Computed values

## wurtzite aluminum nitride [P6_3mc]
DFT (PBEsol) results
electron band mass: 0.29 m₀

## C2F3N [P2_1/c], under an applied pressure of 1.5 GPa
rVV10 results
remark: doubtful: the cell isn't fully relaxed
electron band mass: 2.60 m₀

## In4GaScP6 [Pmm2]
v2-sregTM results
electron band mass: 0.19 m₀

## ordered CdBe2Se1.5Te1.5 [P3m1]
HSE06 hybrid DFT results
electron band mass: 0.20 m₀

## Tl2TeO4 [I4/mmm]
HSE12 results
electron band mass: 0.70 m₀

## C8H18N4O6 [P2_1/c]
r²SCAN+D3(BJ) results
remark: doubtful
electron band mass: 4.88 m₀

## monoclinic zirconium dioxide, under +3% shear between [010] and [100]
HSE06 hybrid DFT results
remark: doubtful: the k-points may have missed a band edge, or a crossing of bands
electron band mass: 1.68 m₀

## MgBe3Se4 [P-43m], +1.5% (001) biaxial strain
r2SCAN meta-GGA results
electron band mass: 0.42 m₀

## LaAlSiO [P6_3mc], under an applied pressure of 7.5 GPa
DFT (PBEsol) results
electron band mass: 0.28 m₀

## silver tetrathiophosphate [Pmn2_1], uniaxial strain ε = -3.6% along [010]
DFT (PBEsol) results
electron band mass: 0.20 m₀

## KLa2NbO6 [R3]
TASK results
remark: doubtful
electron band mass: 4.34 m₀

## SrHfSb2O8 [P-3m1]
MGGAC results
electron band mass: 0.44 m₀

## Al4PAs3 [Amm2], on the lattice of Ga4PAs3
DFT (PBEsol) results
electron band mass: 0.30 m₀

## urea (CH4N2O) [P-421m]
TASK results
electron band mass: 2.83 m₀

## lithium hexafluorotantalate [P4_2/mcm]
HSE06 hybrid DFT results
electron band mass: 3.50 m₀

## hexagonal zinc metatitanate, uniaxial strain ε = +1% along [0001]
revTPSS results
electron band mass: 2.73 m₀

## HoSb2O4Cl [P4/mmm]
DFT (PBEsol) results
electron band mass: 0.27 m₀

## K2TeF2Cl4 [I4/mmm]
HSE06 hybrid DFT results
electron band mass: 0.82 m₀

## C12H10Cl2HgN2O4 [P-1], -4.5% (001) biaxial strain
rVV10 results
electron band mass: 3.80 m₀

## HfNb2WO10 [P4], under an applied pressure of 10 GPa
AM05 results
electron band mass: 1.56 m₀

## Ga7AlTe2Se6 [P3m1], +1% uniaxial strain along [1-100]
r²SCAN+D3(BJ) results
electron band mass: 0.43 m₀

## Sr4Zr3SnO12 [P4/mmm], under an applied pressure of 2 GPa
r2SCAN meta-GGA results
electron band mass: 0.57 m₀

## C9H4IN3S2 [P21/c]
mTASK results
electron band mass: 6.54 m₀

## Al2GeS [I-42d], under an applied pressure of 4 GPa
TASK results
electron band mass: 0.29 m₀